Simulation summary

FeCuIr4Al8 in Pmmm was studied in OFR2 (remark: doubtful: it includes the strain energy of another functional's geometry), where its energy of mixing from FeIr2Al4 and CuIr2Al4 in the P4/mmm structure equals -0.578 meV/atom.